Simulation summary

| compound | symmetry | case | method | ΔE_f [eV per atom] | measured |
|---|---|---|---|---|---|
| MgNiSnO₄ | P4₁22 | - | r2SCAN meta-GGA | -1.99 | - |
| Cs₃Hg₆Bi | R3m | - | r²SCAN+rVV10 | -0.30 | - |
| Ca2AlO3Cl | P4/nmm | - | r²SCAN+rVV10 | -3.25 | - |
| VSi₂O₆ | C2/c | - | r²SCAN+U | -2.84 | - |
| Cs₂ZrO₃ | Cmcm | - | r²SCAN+rVV10 | -2.73 | - |
| ZrPtAl | P6̄2m | - | r²SCAN+rVV10 | -1.12 | - |
| Ag12Al11SbSe12S12 | P1 | - | r²SCANh | -0.80 | - |
| VCrGeC | P3̄m1 | spin polarization neglected | r2SCAN meta-GGA | -0.22 | - |
| Ho6Cu2Al | Immm | - | r2SCAN meta-GGA | -0.25 | - |
| Sc₃Mg₃In₂ | P4/mmm | spin polarization neglected | r²SCAN+rVV10 | -0.26 | - |
| La₈GaAl₇O₂₄ | R3̄ | - | HSE06 hybrid DFT | -3.36 | - |
| Mn₄FeGe | Cm | - | r2SCAN meta-GGA | -0.07 | - |
| Hf₃₆AgSi₁₇C₁₈ | P6̄m2 | spin polarization neglected | r2SCAN meta-GGA | -0.82 | - |
| rocksalt TiO | - | - | r2SCAN meta-GGA | -2.51 | formation enthalpy = -517 kJ/mol (NaCl type) |
| MgHfN₂ | I4₁/amd | - | r²SCANh | -1.70 | - |
| RePt8Ga7Sn8 | F-43m | no spin | r2SCAN meta-GGA | -0.43 | - |